First-principles data

Task: estimate the HSE06 result for IrCu2Al4 [Cmmm, No. 65].
Answer: DOS within ~0.2 eV of EF 0.200 states/eV per atom

Q: What does r²SCAN give for MgNiCuZn [F-43m, No. 216] (under an applied pressure of 5 GPa)?
A: The DOS within ~0.2 eV of EF is 0.389 states/eV per atom and the average vF is 8.278 10⁵ m/s.

Q: What does SG4 give for BaSrMgAs2 [Cmc21]?
A: The hole effective mass mh* harmonically averaged over directions is 0.423 m0, the polycrystalline shear modulus in the Voigt-Reuss-Hill approximation is 24.66 GPa, the modulus of elasticity (Hill average) is 61.31 GPa, the polycrystalline Poisson's ratio ν (Hill average) is 0.243 and the longitudinal sound speed in the polycrystalline material is 4.028 km/s.

Q: What does GGA-PBEsol give for YAuSi [P-62m, No. 189] (remark: without LO-TO splitting)?
A: The maximum zone-center phonon frequency (no LO-TO splitting) is 304 1/cm.

Q: What does LDA give for MoGaOBr4 [C2] (on the lattice of MoGaOCl4)?
A: The net magnetic moment μ is 0.13 μB/atom.

Q: What does r²SCAN give for HfNbCN [P-6m2]?
A: The basal-plane ρe-ph at 300 K is 35.00 μΩ·cm, the c-axis ρe-ph at 300 K is 36.66 μΩ·cm, the electron-phonon coupling constant λ is 0.262 and the electron mean free path (EMFP) at 300 K is 10.93 nm.

Q: What does GGA-PBEsol give for Ga4AsPSb2 [I-4] (+0.5% uniaxial strain along [100])?
A: The minimum optical phonon frequency ω_min at the Γ point (imaginary modes negative) is 63.24 1/cm.

Task: estimate the r²SCAN result for FeCo2Pt [P4/mmm, No. 123].
Answer: E_f -0.18 eV/atom

Q: What does HSE06 give for CoCuAg8 [Cmmm] (remark: not the ground state)?
A: The calculated band gap Eg is 0.00 eV.

Q: What does HSE06 give for Ga7P3As3Sb [R3m, No. 160] (-1.2% strain applied along the [0001] axis)?
A: The calculated smallest valence-to-conduction band gap at the same k-point is 0.633 eV.

Q: What does WC give for ordered KNa0.5Li0.5S0.5Se0.5 [Pmm2, No. 25] (remark: without LO-TO splitting)?
A: The maximum zone-center phonon frequency (no LO-TO splitting) is 302 1/cm.

Q: What does OFR2 give for Na2RuCl6 [R-3, No. 148]?
A: The largest on-site spin moment is 1.426 μB.

Q: What does EAM (force field) give for Ti2Pt3 [C2/m, No. 12]?
A: The volume per atom is 15.8 A^3/atom.

Q: What does PET-OMAD-S (machine-learned potential) give for Sr4S3Se [Pm-3m]?
A: The minimum optical phonon frequency ω_min at the Γ point (imaginary modes negative) is 73.09 1/cm.

Q: What does GGA-PBEsol give for Ga2SbS4 [I4/m]?
A: The C44 is 6.53 GPa, the polycrystalline Poisson's ratio ν (Hill average) is 0.244, the longitudinal sound speed in the polycrystalline material is 3.259 km/s, the S-wave velocity of the polycrystalline material is 1.896 km/s and the Debye temperature from elastic constants is 222.1 K.

Task: estimate the LDA+U result for MgBeZn2Te4 [R3m, No. 160].
Answer: hole effective mass mh* harmonically averaged over directions 0.328 m0